Computed values

An ordered monolayer of the phosphonic acid C12H27O3P (R-PO(OH)2 → RPO3* + H2, R = dodecyl) on pristine Ag(111) (Γ = 4.63 molecules nm⁻², 1/cell) was studied in optB88-vdW on rev-vdW-DF2 geometries (remark: this kind of calculation missed its lab check; such changes were mostly too negative; noisy by about 0.05 eV), where its WF shift vs. uncoated substrate equals 0.48 eV.
Within optB88-vdW on rev-vdW-DF2 geometries, an ordered monolayer of the phosphonic acid C11H23O3P (R-PO(OH)2 → RPO3H* + H*, R = undec-10-enyl, H* on a surface anion) on bare rutile SnO2(110) (Γ = 4.66 molecules nm⁻², 2/cell) (remark: this kind of calculation missed its lab check; sensitive to the slab's thickness; such changes were mostly too negative; not every molecule is bonded to the surface; protons moved, so the layer isn't quite the equation's product) is found to have a ΔWF upon coating (vacuum-level offset, band bending not included) of -1.78 eV.
Within rev-vdW-DF2, an ordered monolayer of the carboxylic acid C7H6O2 (R-COOH → RCOO* + H*, R = phenyl, H* on a surface anion) on clean β-Ga2O3 (010) surface (Γ = 1.46 molecules nm⁻², 1/cell) (remark: this kind of calculation missed its lab check; such changes were mostly too negative) is found to have a ΔWF upon coating (vacuum-level offset, band bending not included) of -1.49 eV.
An ordered monolayer of the thiol C12H23F3S (R-SH → RS* + ½ H2, R = 12,12,12-trifluorododecyl) on clean TiN(100) surface (Γ = 3.74 molecules nm⁻², 1/cell) was studied in rev-vdW-DF2 (remark: this kind of calculation missed its lab check; such changes were mostly too negative), where its WF shift vs. uncoated substrate equals 2.22 eV.
An ordered monolayer of the phosphonic acid C10H6F17O3P (R-PO(OH)2 → RPO3H* + ½ H2, R = 1H,1H,2H,2H-perfluorodecyl) on bare WC(0001), ending in W (Γ = 3.42 molecules nm⁻², 1/cell) was studied in rev-vdW-DF2 (remark: this kind of calculation missed its lab check; such changes were mostly too negative), where its WF shift vs. uncoated substrate equals -0.72 eV.
An ordered monolayer of the sulfonic acid C4H10O3S (R-SO3H → RSO3* + H*, R = butyl, H* on a surface anion) on clean MgO(100) surface (Γ = 3.79 molecules nm⁻², 1/cell) was studied in BEEF-vdW on rev-vdW-DF2 geometries (remark: this kind of calculation missed its lab check; such changes were mostly too negative), where its ΔWF upon coating (vacuum-level offset, band bending not included) equals 1.99 eV.
An ordered monolayer of the carboxylic acid C12H25NO2 (R-COOH → RCOO* + ½ H2, R = 11-aminoundecyl) on clean RuAl(110) surface (Γ = 3.99 molecules nm⁻², 1/cell) was studied in r2SCAN+rVV10 on rev-vdW-DF2 geometries (remark: this kind of calculation missed its lab check; r2SCAN+rVV10's magnetism here may be an artefact; such changes were mostly too negative), where its WF shift vs. uncoated substrate equals -2.31 eV.
Within BEEF-vdW on rev-vdW-DF2 geometries, an ordered monolayer of the thiol C11H24S (R-SH → RS* + ½ H2, R = undecyl) on pristine Al(111) (Γ = 3.63 molecules nm⁻², 1/cell) (remark: this kind of calculation missed its lab check; such changes were mostly too negative; a thicker slab binds a little more weakly) is found to have a WF shift vs. uncoated substrate of -0.75 eV.
Within rev-vdW-DF2, an ordered monolayer of the carboxylic acid C3H6O2 (R-COOH → RCOO* + ½ H2, R = ethyl) on pristine Au(111) (Γ = 5.49 molecules nm⁻², 2/cell) (remark: this kind of calculation missed its lab check; such changes were mostly too negative; without the herringbone reconstruction) is found to have a WF shift vs. uncoated substrate of -0.90 eV.
An ordered monolayer of the thiol C12H10S (R-SH → RS* + ½ H2, R = biphenyl-4-yl) on clean NiAl(110) surface (Γ = 4.33 molecules nm⁻², 2/cell) was studied in rev-vdW-DF2 (remark: this kind of calculation missed its lab check; such changes were mostly too negative), where its WF shift vs. uncoated substrate equals -1.43 eV.
An ordered monolayer of the thiol C6H6S (R-SH → RS* + H*, R = phenyl, H* on a surface anion) on bare rutile GeO2(110) (Γ = 4.2 molecules nm⁻², 3/cell) was studied in rev-vdW-DF2 (remark: this kind of calculation missed its lab check; sensitive to the slab's thickness; such changes were mostly too negative; not every molecule is bonded to the surface; protons moved, so the layer isn't quite the equation's product), where its ΔWF upon coating (vacuum-level offset, band bending not included) equals -1.49 eV.
Within BEEF-vdW on rev-vdW-DF2 geometries, an ordered monolayer of the sulfonic acid C12H26O3S (R-SO3H → RSO3* + ½ H2, R = dodecyl) on pristine Ni(111) (Γ = 3.85 molecules nm⁻², 1/cell) (remark: this kind of calculation missed its lab check; such changes were mostly too negative) is found to have a WF shift vs. uncoated substrate of -0.22 eV.